First-principles data

According to optB88-vdW//r2SCAN+rVV10, the reaction MoO2Cl2 → MoO2Cl* + Cl* at a full inhibitor layer of (dimethylamino)trimethylsilane (bound by SiMe3(NMe2) + H* → SiC3H9* + C2H7N; 3.1 per nm²) on OH-terminated monoclinic HfO2(-111) (2.3 terminal and 2.3 bridging OH nm⁻²) (1.31 nm² cell) (remark: not checked against measurements; in the adsorbed product the ligand only bridges to the surface) has a ΔE, separated reactants → adsorbed products of -0.40 eV.